First-principles data

## Si dangling bond back-bonded to three C atoms near the Al2O3/4H-SiC(0001) interface, 0.8 Å into the 4H-SiC from interface 1, the Si face, (0001), of 4H-SiC against Al2O3, total charge +1, reaction: Si-H + H in a bond of the channel → bare Si + H2
HISS results
remark: one path at one site in one model; an end point may not be fully relaxed; the same calculation in HSE06 missed its lab check
energy of the initial state relative to the neutral dangling bond alone, H2 in the gas and a hole at the valence edge of 4H-SiC: -1.70 eV